According to r²SCAN+SOC, holes in Sr2IrTaO6 [C2/m] has a S (600 K, doping 1e+18 cm⁻³) of 809 μV K⁻¹, a S (600 K, doping 1e+19 cm⁻³) of 611 μV K⁻¹, a S (600 K, doping 1e+20 cm⁻³) of 413 μV K⁻¹ and a S (600 K, doping 1e+21 cm⁻³) of 217 μV K⁻¹.